Calculated properties

At the HSE06 level, AcCd2BiO6 (R3, #146) ((0001)-plane biaxial strain: -1.2%) shows a calculated energy gap of 2.33 eV. According to r²SCAN+SOC, MgPt5Pd2 (I4/mmm, #139) (remark: doubtful: it includes the strain energy of another functional's geometry) has an enthalpy of formation of -0.33 eV atom⁻¹. According to r2SCAN, Mg2Zn2SSe3 (R3m, #160) has a crystal density of 3.956 g cm⁻³, an average distance from each atom to its closest neighbor of 2.462 Å, a cell length a of 4.043 Å, a c-axis length of 39.88 Å and a mean distance between the magnesium site and the 4 closest atoms of 2.517 Å. According to BEEF-vdW, Al4NP2Sb (Amm2, #38) (strained +3% in shear between [010] and [001]) has a calculated energy gap of 0.00 eV. At the PBEsol level, Ba4SbTe2I (I4/mmm) shows an enthalpy of formation of -1.62 eV atom⁻¹. According to PET-OMAD-S (machine-learned potential), Ga6AsBi5 (R3, #146) (remark: without LO-TO splitting) has an ω_max(Γ) of 215 cm^-1. At the MS2 level, PbGe3 (P-4m2) (+1% biaxial strain in the (110) plane) shows an average volume per atom of 27.0 Å³ per atom. According to PET-MAD-S 1.6 (machine-learned potential), Sr2BiSbO6 (R-3, #148) (at p = 8 GPa) has an average volume per atom of 14.0 Å³ per atom.